Cr-doped monoclinic Hf0.5Zr0.5O2 (P21/c) with Cr on 18.8% of cation sites and charge-compensating vacancies on 4.69% of O sites, no applied stress, one SQS realization with cell contents Hf13Zr13Cr6O61 by HSE06 on r2SCAN+rVV10 geometries (remark: not checked against measurements) → highest occupied electronic level measured from that of the polar Pca2_1 structure, with energies lined up at the anions -0.09 eV, conduction band minimum relative to that of the polar Pca21 phase (aligned at the anions) -0.38 eV
ZrO2:Zn,W (6.25 and 6.25 cat%, respectively) in the monoclinic P21/c phase, no applied stress, one SQS realization with cell contents Zr28Zn2W2O64 by HSE06 on r2SCAN+rVV10 geometries (remark: not checked against measurements) → highest occupied electronic level measured from that of the polar Pca2_1 structure, with energies lined up at the anions -0.03 eV, conduction band minimum relative to that of the polar Pca21 phase (aligned at the anions) -0.04 eV
non-polar orthorhombic (Pbcn) Hf0.5Zr0.5O2 with C on 3.12% of the anion sites and compensating vacancies on 3.12% of the O sites, stress-free, one quasi-random Hf16Zr16C2O60 cell by HSE06 on r2SCAN+rVV10 geometries (remark: not checked against measurements) → highest occupied electronic level measured from that of the polar Pca2_1 structure, with energies lined up at the anions 0.17 eV, conduction band minimum relative to that of the polar Pca21 phase (aligned at the anions) -0.17 eV